| crystal | symmetry | theory | bulk modulus [GPa] |
|---|---|---|---|
| CdSnCl₆ | R3̄ | PBEsol | 27 |